DFT results

pristine Pt(111), ordered monolayer of the sulfonic acid C6H6O3S (R-SO3H → RSO3* + ½ H2, R = phenyl), 5 molecules per nm², 2 per cell
functional: rev-vdW-DF2
remark: this kind of calculation missed its lab check; includes a rearrangement of the surface
height of the monolayer's topmost atom above that of the uncoated surface, excluding hydrogen atoms: 7.3 angstrom